Computed values

crystal & symmetry & method & incompressibility [GPa] \\
\hline
TaPd6Cu5 & Pmmm & r2SCAN & 185 \\
orthorhombic Hf1 N1 Zr3 & No. 31 & r2SCAN & 126 \\
orthorhombic Ho3 O7 Sb1 & No. 63 & r2SCAN & 179 \\
tetragonal Al2 Ge1 Mg1 N4 & No. 121 & PBEsol & 180 \\
Sc3C & R-3m & r2SCAN+rVV10 & 74 \\
monoclinic Fe2 Ge2 Mg2 N1 & No. 12 & r2SCAN & 100 \\
triclinic H1 Na1 O9 Si3 Sr2 & No. 2 & r2SCAN & 81 \\
tetragonal Al2 Nb1 Rh3 & No. 123 & r2SCAN & 225 \\
MoPt2-type VPt2 & Immm & r2SCAN & 240 \\
tetragonal Be3 Ni5 & No. 123 & r2SCAN & 205 \\
KYRuH6 & F-43m & r2SCAN & 63 \\
tetragonal Fe1 Nb4 Si1 & No. 124 & r2SCAN & 187 \\